With B3LYP-D4/C-PCM, we obtain for the intermediate in the aqueous oxidation of the Ge-Si bond of GeH2F-SiH3 (a cluster model of SiGe) by peracetic acid (3 further explicit waters, etchant at 1 mol/L, multistep oxidation; at this point: with the bond whole) a r(Ge–Si_leaving) of 2.405 Å.
Calculations on the sixth transition state in the aqueous oxidation of the Ge-Si bond of Ge(OH)3-SiH3 (a cluster model of SiGe) by peracetic acid with HF (3 further explicit waters, etchant at 1 mol/L, its parts already together, multistep oxidation; at this point: H transfer) with B3LYP-D4/C-PCM yield a r(Ge–Si_leaving) of 6.282 Å and a magnitude of the imaginary vibrational frequency of 238 cm^-1.
With B3LYP-D4/C-PCM, we obtain for the second transition state in the aqueous cleavage of the Ge-Si bond of GeH2-Si on an edge of a ten-atom cage cut from silicon and capped with H, as on a (100) face, with Si elsewhere (a cluster model of SiGe) by water (3 further explicit waters, in pure water, direct path with no adduct; at this point: H transfer) a r(Ge–Si_leaving) of 4.386 Å and a magnitude of the imaginary vibrational frequency of 742 cm^-1.